Simulation summary

With r2SCAN, we obtain for the (001) surface plane of TaW₅Mo₆ [Immm] (20.1 Å film) a mean distance to the nearest neighbour of 2.705 Å, a distance between the film's outermost nuclei of 17.91 Å and a shortest distance between two atoms of 2.634 Å.
Calculations on Ag_{Y} in fergusonite YNbO₄ (1 in 8) with HSE06 yield a substitution energy of 12.8 eV.
With HISS, we obtain for the (10-10) surface of HfNiAuAl [P-3m1] (3.7 Å film) a density of states within about 0.2 eV of the Fermi level of 0.484 states/eV per atom.
With PBEsol, we obtain for Pb₄SnS₄Te [I4mm] a volume of 28 Å³ per atom.
Calculations on In₂ZrF₆ [P3̄m1] with rVV10 yield a formation energy of -3.0 eV per atom.
With HSE06, we obtain for CaIrSn [P6̄2m] a density of states within about 0.2 eV of the Fermi level of 0.328 states/eV per atom.
Calculations on Sr2SbNO3 [Cmcm] with r2SCAN (remark: doubtful) yield a hole mass (harmonic mean over directions) of 0.793 m_e.
Calculations on CrPtNi₆ [Fmmm] with HSE06 yield a magnetic moment of 1.2 μB per atom.
Calculations on Nb substituting for Ta (site 1 of 2) in K2NaTa3O9 [P-3m1] (1 in 6) with r2SCAN yield a lattice constant a of 5.626 Å.
Calculations on Ta substituting for W (next to 5 S and 1 Te) in a sheet of W2S3Te (1 in 12) with r2SCAN yield a substitution energy of -0.8 eV.
With EV93, we obtain for the (101) surface plane of IrO₂ [P4₂/mnm] (12.9 Å film) a density of states within about 0.2 eV of the Fermi level of 0.537 states/eV per atom.
Calculations on Pt₂CuAl [P4/mmm] with GAM yield a density of states within about 0.4 eV of the Fermi level of 0.230 states/eV per atom.
With SevenNet-0 (machine-learned potential), we obtain for Cu₂ZnHfS₄ [P4̄2m] a volume of 20 Å³ per atom.
Calculations on the (101̄1) surface plane of Ba₂SeH₂ [P3̄m1] (6.9 Å film) with HISS yield a calculated smallest direct gap of 3.333 eV.
With PBEsol, we obtain for neutral Mo_{Ta} (next to 1 Mo, 3 Ta and 4 W) in Ta₃W₄Mo₂ [P3̄m1] (36-atom cell, from the pure elements) a formation energy of 0.0 eV.
Calculations on Ir3SeSTe4 [Cm] with SevenNet-l3i5 (machine-learned potential) yield a shear modulus (Hill average) of 22.55 GPa, a Young's modulus (Hill average) of 61.06 GPa, a highest zone-centre vibration of the computed cell of 280.5 cm⁻¹, an energy of mixing from Ir3Se2Te4 and Ir3S2Te4 in the C2/m structure of 1.809 meV/atom, a Poisson's ratio (Hill average) of 0.354 and a longitudinal speed of sound in a polycrystal of 3.200 km/s.
Calculations on Cu_{Ir} in Zr₂IrCo₃ [R3̄m] (1 in 4) with r2SCAN (remark: doubtful: the cells may be in different spin or electronic states, so their differences needn't come from the stated change) yield a mean distance from the doped site to its 6 nearest neighbours of 2.546 Å.
With r2SCAN, we obtain for delta-HfN a density of states within about 0.4 eV of the Fermi level of 0.294 states/eV per atom.
Calculations on the (101) surface of Fe2Co2Pd [I4/mmm] (10.9 Å film) with PBEsol yield a mean distance to the nearest neighbour of 2.384 Å, a distance between the film's outermost nuclei of 9.912 Å and a shortest distance between two atoms of 2.310 Å.
With HSE06, we obtain for the (100) surface of Ir3Zn7 [C2/m] (6.7 Å film) (remark: doubtful: it includes the strain energy of another functional's geometry) a surface energy of 1.8 J/m².
Calculations on the (101) surface plane of La₅Ag₄Cu [P4/mmm] (7.2 Å film) with HSE06 yield a density of states within about 0.2 eV of the Fermi level of 0.859 states/eV per atom.
Calculations on BaSrAgBi [F4̄3m] with r2SCAN (remark: doubtful: the gap is so narrow that the bands may be inverted) yield an electron effective mass of 0.14 electron masses.
Calculations on Sr3IrN3 [P63/m] with r2SCAN+D3(BJ) yield a volume of 19 Å³ per atom.
With PBEsol, we obtain for the (11-20) surface of MnFeCoNi [P3m1] (7.3 Å film) (remark: doubtful: the cells may differ in a second way, such as a distortion that only some of them made, so their differences needn't come from the stated change) a density of states within about 0.2 eV of the Fermi level of 1.312 states/eV per atom, a spin polarisation near the Fermi level of -21.87 % and a largest spin moment on one atom of 3.358 μB.
Calculations on Ca_{Rb} in RbLaMo₂O₈ [P4/nnc] (1 in 4) with r2SCAN yield a calculated widest gap near the Fermi level of 3.721 eV and a calculated gap between filled and empty levels of 0.000 eV.
With HSE06, we obtain for ZrTiPt₂Si₂ [Pmc2₁] (remark: doubtful: it includes the strain energy of another functional's geometry) a formation energy of -1.2 eV per atom.
With PET-OMat-S (machine-learned potential), we obtain for the (010) surface of NiCo2Se4 [C2/m] (8.9 Å film) a surface energy of 0.5 J/m².
Calculations on neutral v_{V} in VFe₂Pt₉ [P4/mmm] (48-atom cell) with SOGGA11 yield a density of states within about 0.4 eV of the Fermi level of 1.136 states/eV per atom, a spin polarisation near the Fermi level of -22.94 %, a net spin moment of the cell of 35.86 μB and a largest spin moment on one atom of 3.307 μB.
Calculations on the (100) surface plane of HfZrN₂O [I4mm] (8.0 Å film) with TM (remark: doubtful: it includes the strain energy of another functional's geometry) yield a surface energy of 1.2 J/m².
Calculations on Mn_{Cr} in CrAl₅ [C2/c] (1 in 6) with r2SCAN yield a density of states within about 0.4 eV of the Fermi level of 0.349 states/eV per atom, a spin polarisation near the Fermi level of 9.24 %, a net spin moment of the cell of 5.379 μB and a largest spin moment on one atom of 2.145 μB.
Calculations on Ge₂ZrF₈ [C2/m] with HSE06 (remark: doubtful) yield a hole mass (harmonic mean over directions) of 1.609 m_e.
Calculations on Nb₃Te₅Se [Cm] with rVV10 yield a density of states within about 0.4 eV of the Fermi level of 0.818 states/eV per atom and an energy of mixing from NbSe2 and NbTe2 in the R3m structure of 5.914 meV/atom.